Simulation summary

## antipolar o-Hf0.5Zr0.5O2 (Pbca) with 9.38% of cation sites occupied by Al and 9.38% by V, 0 GPa, Hf13Zr13Al3V3O64 quasirandom supercell, single configuration
r²SCAN+rVV10 results
effective coordination number of V: 4.3
mean bond length of V: 1.817 Å
effective coordination number of O: 3.1
mean bond length of O: 2.064 Å